ordered ZnSe0.25S0.75 [P-43m], boron replacing sulfur (BS), ordered alloy; HSE06 hybrid DFT (remark: this charge state isn't settled); B–Zn nearest-neighbour bond length for charge -1 2.11 Å; distance of the B atom from the lattice site, charge -1 0.00 Å; B–Zn nearest-neighbour bond length for charge -2 2.03 Å; distance of the B atom from the lattice site, charge -2 0.00 Å